Computed values

* RhGaPdO6 (P4_2nm, No. 102): r²SCAN shifted to the HSE06 gap theoretical absorption onset relative to the band gap 0.04 eV, direct optical absorption onset E_onset at 10 μm⁻¹ 1.35 eV, direct optical absorption coefficient α at λ = 589 nm 43 per μm, theoretical maximum power conversion efficiency of a 0.5 μm thick solar cell from direct absorption 32.3 %
* CaIn2S4 (P4122): r²SCAN shifted to the HSE06 gap theoretical absorption onset relative to the band gap 0.08 eV, direct optical absorption onset E_onset at 10 μm⁻¹ 3.26 eV, direct optical absorption coefficient α at λ = 589 nm 2.2 per μm, theoretical maximum power conversion efficiency of a 0.5 μm thick solar cell from direct absorption 21.5 %
* AgYCaSe3 (P2_1/m, No. 11): r²SCAN+rVV10 shifted to the HSE06 gap theoretical absorption onset relative to the band gap 0.65 eV, direct optical absorption onset E_onset at 10 μm⁻¹ 3.22 eV, direct optical absorption coefficient α at λ = 589 nm 0.65 per μm, theoretical maximum power conversion efficiency of a 0.5 μm thick solar cell from direct absorption 14.3 %
* ThCeN3H (P3m1, No. 156): r²SCAN shifted to the HSE06 gap theoretical absorption onset relative to the band gap 0.20 eV, direct optical absorption onset E_onset at 10 μm⁻¹ 2.47 eV, direct optical absorption coefficient α at λ = 589 nm 0.00 per μm, theoretical maximum power conversion efficiency of a 0.5 μm thick solar cell from direct absorption 12.7 %
* inverse spinel cobalt gallate (Imma, No. 74): r²SCAN+U shifted to the HSE06 gap theoretical absorption onset relative to the band gap 1.29 eV, direct optical absorption onset E_onset at 10 μm⁻¹ 4.67 eV, direct optical absorption coefficient α at λ = 589 nm 0.00 per μm, theoretical maximum power conversion efficiency of a 0.5 μm thick solar cell from direct absorption 1.0 %
* ScAgCsCl6 (C2, No. 5): r²SCAN+rVV10 shifted to the HSE06 gap theoretical absorption onset relative to the band gap 0.37 eV, direct optical absorption onset E_onset at 10 μm⁻¹ 2.49 eV, direct optical absorption coefficient α at λ = 589 nm 0.00 per μm, theoretical maximum power conversion efficiency of a 0.5 μm thick solar cell from direct absorption 12.0 %
* K4RhO4 (C2/m): r²SCAN shifted to the HSE06 gap theoretical absorption onset relative to the band gap 0.30 eV, direct optical absorption onset E_onset at 10 μm⁻¹ 3.35 eV, direct optical absorption coefficient α at λ = 589 nm 0.00 per μm, theoretical maximum power conversion efficiency of a 0.5 μm thick solar cell from direct absorption 7.3 %
* TlCuIrBr6 (C2): r²SCAN+rVV10 shifted to the HSE06 gap theoretical absorption onset relative to the band gap 0.07 eV, direct optical absorption onset E_onset at 10 μm⁻¹ 1.32 eV, direct optical absorption coefficient α at λ = 589 nm 12 per μm, theoretical maximum power conversion efficiency of a 0.5 μm thick solar cell from direct absorption 30.3 %
* Fe2CoRbBr8 (P1, No. 1): r²SCAN+U+rVV10 shifted to the HSE06 gap theoretical absorption onset relative to the band gap 0.22 eV, direct optical absorption onset E_onset at 10 μm⁻¹ 2.73 eV, direct optical absorption coefficient α at λ = 589 nm 0.00 per μm, theoretical maximum power conversion efficiency of a 0.5 μm thick solar cell from direct absorption 18.0 %
* InBiS3 (Pnma, No. 62): r²SCAN+rVV10 shifted to the HSE06 gap theoretical absorption onset relative to the band gap 0.35 eV, direct optical absorption onset E_onset at 10 μm⁻¹ 2.95 eV, direct optical absorption coefficient α at λ = 589 nm 0.00 per μm, theoretical maximum power conversion efficiency of a 0.5 μm thick solar cell from direct absorption 10.6 %
* MnPtS4 (C2/m): r²SCAN+rVV10 shifted to the HSE06 gap theoretical absorption onset relative to the band gap 0.21 eV, direct optical absorption onset E_onset at 10 μm⁻¹ 1.68 eV, direct optical absorption coefficient α at λ = 589 nm 54 per μm, theoretical maximum power conversion efficiency of a 0.5 μm thick solar cell from direct absorption 25.9 %
* NaKSe3 (Cmc2_1, No. 36): r²SCAN+rVV10 shifted to the HSE06 gap theoretical absorption onset relative to the band gap 0.19 eV, direct optical absorption onset E_onset at 10 μm⁻¹ 1.91 eV, direct optical absorption coefficient α at λ = 589 nm 16 per μm, theoretical maximum power conversion efficiency of a 0.5 μm thick solar cell from direct absorption 23.7 %